According to r²SCAN on r²SCAN+rVV10 geometries, an O atom (bonded to O and 2 Hf of the surface) of adsorbed atomic O on clean monoclinic HfO2(-111) surface (at a coverage of 0.76/nm²) has a Bader charge of O (ground state) of -0.63 e. According to r²SCAN on r²SCAN+rVV10 geometries, a surface O atom (bonded to H and Zn, and to Ti of the adsorbate; 0.7 Å above the adsorbate-free surface's top heavy atom) beside the adsorbed product of the step O-H* + Ti(OiPr)4 → O-Ti(OiPr)3* + iPrOH on hydroxylated wurtzite ZnO(0001) surface with 5.6 OH per nm² in bridge sites (at a coverage of 0.92/nm²) (remark: the slab has an unscreened polarization field; the product may have lower forms) has a Bader charge of O (ground state) of -1.30 e and a Bader charge of O (with the core hole, counting its charge) of -0.81 e. At the r²SCAN on r²SCAN+rVV10 geometries level, a surface O atom (bonded to H and Si, and to Ti of the adsorbate; donating an H bond to O; 0.1 Å above the adsorbate-free surface's top heavy atom) beside intact adsorbed TiI4 on Si(100)-(2×1):H,OH with one of each on every dimer and all OH along the same edge of the row (at a coverage of 0.85/nm²) (remark: the surface is metastable, as it has a lower form) shows a Bader charge of O (ground state) of -1.51 e and a Bader charge of O (with the core hole, counting its charge) of -0.97 e. At the r2SCAN level, the H–Zr complex (H_{i}–Zr_{Ga}) in beta-gallium oxide (C2/m) (charge state 0, at the Ga site coordinated by 6 O at 1.94–2.07 Å) shows a Bader charge of O (mean over 2 atoms 1.8 Å from the defect's centre) of -1.29 e, a Bader charge of Ga (mean over 2 atoms 2.3 Å from the defect's centre) of 1.89 e, a Bader charge of O (mean over 2 atoms 2.5 Å from the defect's centre) of -1.32 e, a Bader charge of O (one atom 2.6 Å from the defect's centre) of -1.29 e, a Bader charge of O (one atom 2.8 Å from the defect's centre) of -1.30 e and a Bader charge of Ga (one atom 3.0 Å from the defect's centre) of 1.90 e. At the r²SCAN on r²SCAN+rVV10 geometries level, a surface O atom (bonded to 2 Ti, and to C of the adsorbate; 0.2 Å above the adsorbate-free surface's top heavy atom) beside intact adsorbed hexafluoroacetylacetone (enol) on clean anatase TiO2(101) surface (at a coverage of 0.86/nm²) (remark: at best metastable, as a reacted form is lower) shows a Bader charge of O (ground state) of -1.18 e and a Bader charge of O (with the core hole, counting its charge) of -0.73 e. According to r²SCAN on r²SCAN+rVV10 geometries, an O atom (in CHO2; bonded to C, and to La of the surface; accepting an H bond from O) of reacted HCOOH (split into CHO2 (on La) and H (on O)) on bare hexagonal La2O3(0001) (coverage 0.83 per nm²) (remark: other products may be lower) has a Bader charge of O (ground state) of -1.27 e. At the r²SCAN on r²SCAN+rVV10 geometries level, an O atom (in C3H9O4Si; bonded to C and Si; accepting an H bond from O) of the adsorbed product of the step O-SiHMe(OEt)* + O3 → O-SiH(OEt)(OOOMe)* (earlier: SiHMe(OEt)2 binds at O-H and loses OEt as EtOH) on α-cristobalite SiO2(101) with 4.9 single silanols per nm² (coverage 0.61 per nm²) (remark: the product may have lower forms) shows a Bader charge of O (ground state) of -1.38 e, a Bader charge of O (with the core hole, counting its charge) of -0.79 e and an adsorbate's gain of Bader electrons with the core hole (which overstates the charge transfer) of 0.11. According to r2SCAN, an O atom (bonded to 2 Zr at 2.17 to 2.28 Å, 1 Hf at 2.21 Å and 1 La at 2.54 Å; bonded to the added La; 4.0 Å into the orthorhombic Hf0.5Zr0.5O2 from the electrode's outer plane that the polarization points towards) at La on Hf's site (2.4 Å into the orthorhombic Hf0.5Zr0.5O2 from the electrode's outer plane that the polarization points towards) in a stack of o-phase Hf0.5Zr0.5O2 with W(001) top and bottom electrodes (remark: one small model of the interface) has a Bader charge of O (ground state) of -1.39 e and a gain of electrons on the atom with a core hole (in the bands within about 1 eV of the Fermi level) of 0.00.